## rhombohedral SrAsH (No. 160)
PBEsol+D3 results
formation energy per atom: -0.89 eV per atom

## orthorhombic CaAu2 (No. 74)
optB88-vdW results
remark: doubtful: it includes the strain energy of another functional's geometry
formation energy per atom: -0.79 eV per atom

## cubic NbNi2 (No. 227)
optB86b-vdW results
formation energy per atom: -0.20 eV per atom

## hexagonal MoVSe4 (No. 187)
rVV10 results
formation energy per atom: -0.62 eV per atom